First-principles data

crystal	symmetry	functional	remark	result	measured
thallium uranium tungsten oxide Tl$_{2}$U$_{3}$WO$_{12}$	P$\bar{1}$	HSE	-	calculated band gap E$_{g}$ 2.86 eV	-
TiZn2In	P4/mmm	r²SCAN	-	perceptual lightness L* 76; CIELAB a* -2; CIE b* 14; C*$_{ab}$ 14	-
Ba3ReO5Cl2	Cmcm	HSE	-	maximum absolute site-projected moment within Re spheres 0.35 μ_B	-
Ra2ScPaO6	Fm-3m	r²SCAN	-	V$_{zz}$ at the Ra nucleus 0.00 ×10²¹ V/m²; V$_{zz}$ at the Sc nucleus 0.00 ×10²¹ V/m²; V$_{zz}$ at the Pa nucleus 0.00 ×10²¹ V/m²; V$_{zz}$ at the O nucleus -0.84 ×10²¹ V/m²; EFG asymmetry parameter η at the O site 0.00; magnitude of e²qQ/h at the O site 0.518 MHz	-
Hf3ZrNi2	Fmm2	r²SCAN	-	perceptual lightness L* 82; CIELAB a* 0.00; CIE b* 6; C*$_{ab}$ 6	-
nickel gallium antimonide Ni$_{4}$GaSb$_{12}$	Im$\bar{3}$	r²SCAN	metallic, and in good metals electrons carry most of the heat	B/G 2.38; longitudinal wave speed c$_{L}$ 4.08 km s⁻¹; shear wave velocity 2.12 km s⁻¹; v$_{m}$ 2.37 km s⁻¹; Debye temperature 248 K; lower limit of lattice thermal conductivity 0.57 W/m-K	-
LaRu4B4	P42/n	r²SCAN	-	ε$_{2}$^inter(3 eV) 22; ε$_{2}$^inter(5 eV) 9.5	-
C$_{2}$H$_{12}$N$_{6}$O$_{6}$S$_{2}$Zn	Fdd2	r²SCAN+rVV10	-	effective mass of electrons 1.60 m0	-
Pd8AuSb2	Cm	r²SCAN	-	nearest-neighbour bond length d(Pd–Sb) 2.58 angstrom; nearest-neighbour spacing d(Pd–Pd) 2.67 angstrom; nearest-neighbour bond length d(Pd–Au) 2.71 angstrom	-
Ca2NbIr3	P63/mmc	r²SCAN	-	elastic tensor component C$_{11}$ 262 GPa; elastic tensor component C$_{12}$ 93.8 GPa; elastic tensor component C$_{13}$ 115 GPa; elastic tensor component C$_{33}$ 252 GPa; elastic tensor component C$_{44}$ 37.9 GPa	-
rubidium potassium magnesium hydride RbKMg$_{2}$H$_{6}$	P4/mmm	r²SCAN	-	conduction-band density-of-states effective mass 0.37 m0; electron effective density of states (Nc) at room temperature 5.6e+18 cm^-3; energy difference between the first and second conduction bands 1.30 eV; m$_{h}$* 0.75 m0; valence-band density-of-states effective mass 1.7 m0; valence-band effective DOS at room temperature 5.7e+19 cm^-3	-
Zr-Nb-Cu compound Zr$_{3}$NbCu$_{2}$	P4/mmm	r²SCAN	-	formation energy per atom -0.03 eV per atom	-
Sr-Zn-Ga compound SrZn$_{3}$Ga$_{2}$	C2/m	r²SCAN	-	V$_{zz}$ at the Sr nucleus 0.45 ×10²¹ V/m²; EFG asymmetry parameter η at the Sr site 0.70; magnitude of e²qQ/h at the Sr site 3.34 MHz; highest ν$_{NQR}$(Sr) 0.534 MHz	-
barium bismuth oxide Ba$_{2}$BiO$_{4}$	C2	r²SCAN shifted to the HSE06 gap	-	refractive index n in the crystallographic c direction at λ = 589 nm 0.81; RI at 589 nm (along b) 0.80; refractive index at 589 nm normal to the bc plane 2.25	-
Au-Ga-Bi compound Au$_{2}$GaBi	C2/m	r²SCAN	-	V$_{zz}$ at the Ga nucleus 6.60 ×10²¹ V/m²; EFG asymmetry parameter η at the Ga site 0.87; magnitude of e²qQ/h at the Ga site 27.3 MHz; highest ν$_{NQR}$(Ga) 15.3 MHz; V$_{zz}$ at the Bi nucleus 9.55 ×10²¹ V/m²; EFG asymmetry parameter η at the Bi site 0.62	-
Ta-Pd-Al compound Ta$_{2}$Pd$_{8}$Al	Immm	r²SCAN	-	resistivity–mean free path product along the worst axis 63.2 ×10⁻¹⁶ Ω m²	-
Ti-Ta-In compound Ti$_{2}$TaIn	P4/mmm	r²SCAN	-	V$_{zz}$ at the Ti nucleus 0.59 ×10²¹ V/m²; EFG asymmetry parameter η at the Ti site 0.00; magnitude of e²qQ/h at the Ti site 3.53 MHz; highest ν$_{NQR}$(Ti) 0.756 MHz; V$_{zz}$ at the Ta nucleus 28.7 ×10²¹ V/m²; EFG asymmetry parameter η at the Ta site 0.00	-
potassium cadmium vanadium bromide KCdVBr$_{6}$	C2/c	r²SCAN+U+rVV10	-	magnetization M 0.00 μ_B/atom	-
Nb-V compound NbV	Pm$\bar{3}$m	r²SCAN	-	number of electrons in occupied 4d states per Nb atom 4.4; normalized first moment of the occupied Nb 4d projected density of states about E$_{F}$ -1.95 eV; number of electrons in occupied 3d states per V atom 3.8; normalized first moment of the occupied V 3d projected density of states about E$_{F}$ -1.57 eV	-
Mg-Sn compound MgSn	R$\bar{3}$m	r²SCAN	-	ħω_p (intraband, unscreened) 7.76 eV; smallest eigenvalue of the unscreened plasma frequency tensor 2.78 eV; lowest plasmon energy ħω_pl 12.88 eV; onset of interband transitions 0.38 eV; solar absorptance α$_{s}$ (opaque) 30 %; visible light transmittance of a 10 nm film 13 %	-
tantalum molybdenum silicide Ta$_{2}$MoSi$_{6}$	C222	r²SCAN	-	density of states at the Fermi level 0.26 per eV per atom	-
rubidium sodium chromium hydride RbNa$_{2}$CrH$_{6}$	Pnnm	r²SCAN	-	site-resolved magnetic moment (Cr) 2.10 μ_B	-
mercury cadmium telluride HgCd$_{3}$Te$_{4}$	P$\bar{4}$3m	HSE	-	calculated band gap E$_{g}$ 1.12 eV	Cd0.75Hg0.25Te (alloy, F-43m): optical gap = 1.03 eV (film, electrodeposited, annealed at 300 C, optical absorption)
C$_{4}$H$_{10}$Cu$_{2}$I$_{2}$N$_{2}$	C2/c	r²SCAN+rVV10	-	nearest-neighbour bond length d(N–H) 1.02 angstrom; nearest-neighbour bond length d(H–C) 1.09 angstrom; nearest-neighbour bond length d(N–Cu) 2.09 angstrom; nearest-neighbour bond length d(Cu–I) 2.61 angstrom	-
NbCsBr$_{3}$Cl$_{3}$	R3m	r²SCAN+rVV10	-	formation energy per atom -1.56 eV per atom	-
Sr2MgIrO6	I4/m	r²SCAN	-	elastic tensor component C$_{16}$ 3.1 GPa	-
Sr-Mg-Al compound SrMg$_{4}$Al	Pmma	r²SCAN	-	V/N 26.4 Å3/atom	-
AcCN$_{2}$I	P2$_{1}$/m	r²SCAN	-	formation energy per atom -1.17 eV per atom	-
GeO	Pmn21	r²SCAN+rVV10	-	average partial charge on germanium by Bader partitioning 1.30 e; average partial charge on oxygen by Bader partitioning -1.30 e	-
ScRu2Si	Cmcm	r²SCAN	-	resistivity–mean free path product along the worst axis 32.4 ×10⁻¹⁶ Ω m²	-
LaAg4Al	Cmmm	r²SCAN	-	magnitude of e²qQ/h at the Al site 1.69 MHz; highest ν$_{NQR}$(Al) 0.476 MHz	-
ThHf2N4	Cmcm	r²SCAN	-	density of states at the Fermi level 0.016 per eV per atom	-